First-principles data

## gaseous In(NMe3), name: (trimethylamine)indium
ωB97M-V//ωB97X-D3(BJ) results
spin multiplicity of the lowest electronic state: 2

## cyclopentadienyl adsorbates on molybdenum (110), 1.75 nm² cell
r2SCAN+rVV10//rev-vdW-DF2 results
remark: not checked against measurements
mean energy of formation per adsorbate from CH4(g) and H2(g) at 4.0 per nm²: 4.68 eV

## amorphous HfO2 film on a monolayer of WSe2, Se atom (bonded to 3 W at 2.52 to 2.56 Å; 3.0 Å from the defect's centre; 1.8 Å into the monolayer WSe2 from the interface) at a Se vacancy (charge -2; 1.6 Å into the monolayer WSe2 from the interface) in a stack
HSE06 ΔSCF on HSE06+D3(BJ) geometries results
remark: atoms' shifts narrowly missed their lab check; one small model of the interface
Se 3d core-level shift (CLS) referenced to the same atom in the defect-free cell: -0.72 eV

## unpassivated silicon (100) in the p(2×2) tilted-dimer structure, surface Si atom (bonded to 3 Si, and to N of the adsorbate; 0.4 Å below the adsorbate-free surface's top heavy atom) beside intact adsorbed aniline, coverage 0.85 per nm²
r2SCAN on r2SCAN+rVV10 geometries results
ground-state Bader charge of Si: 0.11 e
Bader charge on Si in the core-hole state, including the charge of the hole: -0.69 e

## the gas-phase reaction CoCl2(tmeda) → CoCl2 + tmeda, tmeda: tetramethylethylenediamine
PBE0-D3(BJ) results
remark: not checked against measurements
reaction enthalpy for bond cleavage at 298 K: 211.0 kJ mol⁻¹
entropy change of the reaction at 298 K and 1 bar: 174 J/(mol K)

## interstitial O atom in a symmetric Ru(0001)/amorphous HfO2/Ru(0001) structure, 1.5 Å from the electrode's outer plane at interface 2, 10.5×10¹³ per cm²
LAK results
remark: one site in one model
change in the electrode's Bader electron count caused by the defect: -1.04
Bader charge on O: -1.26 e

## a-InGaZnO4 with interstitial H, charge -1, as a hydroxyl whose O is bonded to Ga at 1.92 Å, In at 2.22 Å, with the next O 2.06 Å from H
r²SCAN results
remark: a learned potential made the glass; this method's wavenumbers just missed their lab check
harmonic O–H stretch wavenumber: 3573 1/cm
O–H bond length: 0.975 Å
Bader charge on H: 0.61 e

## one hafnium atom on an unsupported, defect-free monolayer of 1T-PtS2
HSE06+rVV10 on r2SCAN+rVV10 geometries results
remark: the same calculation in r2SCAN+rVV10 missed its lab check
−ΔE_ads at the most stable site, relative to the free atom: 8.36 eV
energy of the transition state for crossing the sheet, with the free atom as zero: -5.36 eV

## clean Si(001)-2×1, strained by −3.0% in its plane, reaction Bi (second layer) + Si (top layer) → Bi (top layer) + Si (second layer) (direct exchange between the top two layers; the two bonded atoms swap places directly, with no adatom or vacancy to help), 2.22 nm² cell
HSE06-D3(BJ)//r2SCAN+rVV10 results
remark: not checked against measurements; its electronic state is in doubt
energy of the products relative to the reactants: -1.70 eV

## neutral N atom interacting with a neutral V atom in vacuum, lowest electronic state found, relative to the separate atoms
scalar-relativistic LDA results
remark: not checked against measurements
potential energy of interaction with the atoms 1.4 Å apart: -6.222 eV

## wurtzite AlN alloyed with Zn and Zr at 16.7% and 16.7% of the cation sites, respectively, (0001) film at +2% biaxial strain, one quasi-random Al32Zn8Zr8N48 cell
LDA results
remark: the same calculation in r2SCAN+rVV10 missed its lab check
electromechanical coupling coefficient k_t²: 22.2 %

## ruthenium (space group #194), F in an interstitial position (F_i), most stable site, F next to 4 Ru, F taken from HF with release of H2
RPBE on rescaled r2SCAN geometries results
remark: not checked against measurements
heat of solution without zero-point correction: 6.30 eV
solution energy including r2SCAN zero-point energy: 6.29 eV